Formula; Case; Theory; Remark; Result
adsorbate-free W (110) facet; "C atom (bonded to 3 H and N; one of 8 alike) of intact adsorbed Hf(NMe2)4, coverage 0.88 per nm²"; r2SCAN ΔSCF on r2SCAN+rVV10 geometries; "its lab check passed, but had no case like this; at best metastable, as a reacted form is lower; the hole is probably overscreened in this small cell; a charge-transfer final state, so the main line may lie higher"; BE(C 1s) relative to the Fermi edge with single-line experimental calibration 286.49 eV
α-cristobalite SiO2 (101) with silanol number αOH = 4.9 nm⁻² (single silanols); "C atom (in C2H6Ga; bonded to 3 H and Ga; one of 2 alike) of the adsorbed product of the step O-H* + GaMe3 → O-GaMe2* + CH4, coverage 0.61 per nm²"; HSE06 ΔSCF on r2SCAN+rVV10 geometries; "its lab check passed, but had no case like this; the product may have lower forms"; C 1s BE (vs. E_vac of the adsorbate-free surface, one-point calibration to experiment) 289.27 eV
(111) facet of Y2O3 in the bixbyite structure, hydroxylated to 3.1 bridging OH per nm²; "C atom (in C6H6N; bonded to H and 2 C; C-C 1.39 to 1.40 Å) of the adsorbed product of the step OH* + aniline → NHPh* + H2O, coverage 0.52 per nm²"; r2SCAN ΔSCF on r2SCAN+rVV10 geometries; "its lab check passed, but had no case like this; the product may have lower forms"; C 1s BE (vs. E_vac of the adsorbate-free surface, one-point calibration to experiment) 288.39 eV
bare amorphous InGaZnO4; "C atom (in a molecule with no bond to the surface; bonded to H and 3 F) of intact adsorbed CHF3, coverage 0.86 per nm²"; HSE06 ΔSCF on r2SCAN+rVV10 geometries; "its lab check passed, but had no case like this; one small patch, and a learned potential made the glass; less sure, as electrons probably drifted into a level that the hole pulls down"; C 1s BE (vs. E_vac of the adsorbate-free surface, one-point calibration to experiment) 298.62 eV
clean (110) surface of NiAl; C atom (bonded to 2 H, O and C) of intact adsorbed EtOH, coverage 1.08 per nm²; RPBE ΔSCF on r2SCAN+rVV10 geometries; "its lab check passed, but had no case like this; the hole is probably overscreened in this small cell"; BE(C 1s) relative to the Fermi edge with single-line experimental calibration 286.93 eV
gaseous N,N'-diisopropyl-N'',N''-dimethylguanidine (Hguan); "C atom (bonded to H, N and 2 C; C-N 1.47 Å, C-C 1.52 to 1.53 Å), isolated molecule"; HSE06 ΔSCF on r2SCAN+rVV10 geometries; -; "C 1s ionization potential (IP, relative to vacuum, aligned to one experimental line) 291.53 eV; C 1s XPS peak shift in binding energy, referenced to C with 4 bonded H neighbours in CH4 vapour 0.69 eV"
adsorbate-free Ir (111) facet; "C atom (in CO; bonded to O, and to Ir of the surface; one of 2 alike) of reacted Mo(CO)6 (split into C4MoO4 (on Ir) and 2 × CO (on Ir)), coverage 0.98 per nm²"; PBEsol ΔSCF on r2SCAN+rVV10 geometries; "its lab check passed, but had no case like this; other products may be lower"; BE(C 1s) relative to the Fermi edge with single-line experimental calibration 286.13 eV
clean CoSi2(111) surface with Si–Co–Si trilayer termination; "C atom (in C8H21N2Si; bonded to 3 H and C; one of 4 alike) of reacted SiH2(NEt2)2 (split into C8H21N2Si (on Co and Si) and H (on Co)), coverage 0.91 per nm²"; PBEsol ΔSCF on r2SCAN+rVV10 geometries; "its lab check passed, but had no case like this; other products may be lower; the hole is probably overscreened in this small cell"; BE(C 1s) relative to the Fermi edge with single-line experimental calibration 285.19 eV
Ru(0001) surface with a 1/4 ML p(2×2) oxygen adlayer in hcp hollow sites; "C atom (bonded to 3 H and C; one of 3 alike) of intact adsorbed NEt3, coverage 0.99 per nm²"; r2SCAN ΔSCF on r2SCAN+rVV10 geometries; "its lab check passed, but had no case like this; the hole is probably overscreened in this small cell"; BE(C 1s) relative to the Fermi edge with single-line experimental calibration 284.96 eV
clean (10-10) surface of AlN; "C atom (in C3H9Si; bonded to 3 H and Si, and to Al of the surface) of reacted SiMe3Cl (split into C3H9Si (on Al and N) and Cl (on Al)), coverage 1.08 per nm²"; PBEsol ΔSCF on r2SCAN+rVV10 geometries; "its lab check passed, but had no case like this; other products may be lower"; C 1s BE (vs. E_vac of the adsorbate-free surface, one-point calibration to experiment) 289.77 eV
half-monolayer (2×1) phase of O in triply coordinated sites on Mo(110); C atom (bonded to 3 C) of intact adsorbed benzaldehyde, coverage 0.89 per nm²; r2SCAN ΔSCF on r2SCAN+rVV10 geometries; its lab check passed, but had no case like this; BE(C 1s) relative to the Fermi edge with single-line experimental calibration 284.08 eV
hydroxylated α-Al2O3(0001), with 15.3 bridging OH per nm²; "C atom (bonded to 3 H and C; one of 2 alike) of intact adsorbed AlMe2(OiPr), coverage 0.73 per nm²"; HSE06 ΔSCF on r2SCAN+rVV10 geometries; its lab check passed, but had no case like this; C 1s BE (vs. E_vac of the adsorbate-free surface, one-point calibration to experiment) 288.92 eV